Compound, Symmetry, Method, Result
Fe3Ni6Ga, P21/m, r²SCAN, shear modulus 86 GPa; Young's modulus 224 GPa
Ga3AlP4, No. 121, HSE06, volume 20.4 Å³ per atom